Simulation summary

| Crystal | Space group | Functional | Remark | Result |
|---|---|---|---|---|
| La₆Bi₃Sb₂Te | C2/m | r²SCAN+rVV10 | - | Bi 6p-band center vs. E_F (occupied states) -2.09 eV; Sb 5s orbital occupancy per atom 1.5; Sb 5s-band center vs. E_F (occupied states) -9.04 eV; Sb 5p orbital occupancy per atom 3.8; Sb 5p-band center vs. E_F (occupied states) -2.24 eV; Te 5s orbital occupancy per atom 1.6 |
| BaSr₂Ag₂ | P4/mbm | r²SCAN | - | imaginary part of the interband dielectric function at 0.5 eV 70; imaginary part of the interband dielectric function at 0.75 eV 37; imaginary part of the interband dielectric function at 1 eV 30; imaginary part of the interband dielectric function at 1.25 eV 23; imaginary part of the interband dielectric function at 1.5 eV 15; imaginary part of the interband dielectric function at 2 eV 12 |
| Sc10Sn3Te3 | P-62m | r²SCAN | metallic, and in good metals electrons carry most of the heat | K/G 1.67; longitudinal wave speed c_L 4.99 km s⁻¹; v_t 2.88 km s⁻¹; average sound velocity 3.20 km s⁻¹; θ_Debye 334 K; minimum lattice thermal conductivity κ_min 0.74 W/(m K) |
| Y₂Zn₁₆Al | R3m | r²SCAN | - | avg. Bader charge (Y) 1.61 e; avg. Bader charge (Zn) -0.24 e; avg. Bader charge (Al) 0.54 e |
| Ba5RhAu2 | Pbam | r²SCAN | - | nearest-neighbour bond length d(Ba–Rh) 3.01 Å; nearest-neighbour bond length d(Ba–Au) 3.36 Å |
| Ba2AgSn | Fm-3m | r²SCAN | - | unscreened plasma frequency 3.51 eV; square root of the mean-square Fermi velocity 4.35 ×10⁵ m/s; figure of merit ρ_0λ 22.2 ×10⁻¹⁶ Ω m² |
| C₄H₁₈Cl₄CoN₈O₄ | P2₁/c | r²SCAN+rVV10 | - | ΔH_f -0.67 eV per atom |
| KCaPSe4 | P21/m | r²SCAN+rVV10 | - | E_hull 3 meV per atom; E_coh per atom 3.63 eV per atom; ρ 3.63 g/cm^3 |
| Ba₆AgO₂ | C2/c | HSE06 | - | theoretical VBM–CBM gap 0.00 eV |
| AgPdO(AsO₄) | C2/c | r²SCAN | - | density of states at the Fermi level 0.14 per eV per atom |
| InSbSe3 | Pnma | r²SCAN+rVV10 | - | DOS effective mass m_d* of the conduction band 0.79 m_0; effective density of states at the conduction band edge at room temperature 1.8e+19 cm^-3; gap to the next-higher conduction band 0.28 eV; m_h* 0.98 m_0; density-of-states mass m_d* for holes 4.7 m_0; 300 K effective density of valence-band states N_V 2.5e+20 cm^-3 |
| NiC₈H₁₂S₄ | P-1 | r²SCAN+rVV10 | - | avg. Bader charge (Ni) 0.54 e; avg. Bader charge (C) -0.12 e; avg. Bader charge (H) 0.05 e; avg. Bader charge (S) -0.04 e |
| ZnNiPdO4 | Imma | r²SCAN+U | - | K/G 2.86; longitudinal wave speed c_L 6.31 km s⁻¹; v_t 3.08 km s⁻¹; average sound velocity 3.46 km s⁻¹; θ_Debye 466 K; minimum lattice thermal conductivity κ_min 1.4 W/(m K) |
| CaRu₂SiAs | I4mm | r²SCAN | - | imaginary part of the interband dielectric function at 0.5 eV 23; imaginary part of the interband dielectric function at 0.75 eV 17; imaginary part of the interband dielectric function at 1 eV 16; imaginary part of the interband dielectric function at 1.25 eV 14; imaginary part of the interband dielectric function at 1.5 eV 12; imaginary part of the interband dielectric function at 2 eV 18 |
| Ca₂MnZrO₆ | P2₁/c | r²SCAN+U | - | Ca-site V_zz -2.19 ×10²¹ V/m²; EFG asymmetry parameter η at the Ca site 0.26; magnitude of the Ca quadrupole coupling constant 2.16 MHz; highest nuclear quadrupole resonance frequency of calcium 0.460 MHz; Mn-site V_zz 0.31 ×10²¹ V/m²; EFG asymmetry parameter η at the Mn site 0.96 |
| TiNbMoAl | P4mm | r²SCAN | - | unscreened free-carrier plasma energy ħω_p 2.94 eV; minimum Drude plasma frequency over polarization directions 2.70 eV; position of the lowest plasmon resonance 20.05 eV; percentage of solar radiation absorbed by an opaque slab 40 %; luminous transmittance of a 10 nm thick film 13 %; hyperbolic spectral bandwidth Δ(ħω) 0.00 eV |
| La₂Ni₃ZnGe₄ | P-4m2 | r²SCAN | - | unscreened plasma frequency 4.41 eV; square root of the mean-square Fermi velocity 5.47 ×10⁵ m/s; figure of merit ρ_0λ 14.4 ×10⁻¹⁶ Ω m²; lowest Drude plasma frequency 3.07 eV; ω_p,max 4.95 eV; product of resistivity and electron mean free path along the most favourable axis 11.4 ×10⁻¹⁶ Ω m² |
| Mg(H₂PO₂)₂·6H₂O | P4₂/nmc | HSE06 | - | theoretical VBM–CBM gap 7.31 eV |
| Sr₃Ca₄Sn₄ | Immm | r²SCAN | - | m_h* (∥ a) 0.29 m_0; hole eff. mass (b direction) 1.5 m_0 |
| Y₄AgTe₂Se | P2/m | r²SCAN+rVV10 | - | absorptive part ε_2 of the interband dielectric function averaged from 800 to 2500 nm 23 |
| Ba2Ca3Ag4 | P21/c | r²SCAN | - | avg. Bader charge (Ba) 1.10 e; avg. Bader charge (Ca) 1.29 e; avg. Bader charge (Ag) -1.52 e |
| Li3Mg2F7 | Cmc21 | r²SCAN | - | Mg-site V_zz 0.59 ×10²¹ V/m²; EFG asymmetry parameter η at the Mg site 0.53; magnitude of the Mg quadrupole coupling constant 2.84 MHz; highest nuclear quadrupole resonance frequency of magnesium 0.812 MHz |
| CaAuF5 | P-1 | r²SCAN | - | nearest-neighbour bond length d(Au–F) 1.92 Å; nearest-neighbour bond length d(Ca–F) 2.14 Å |
| NdPdGa | Pnma | r²SCAN | - | L* (CIELAB colour) 77; a* value 5; color parameter b* 9; C*_ab 10 |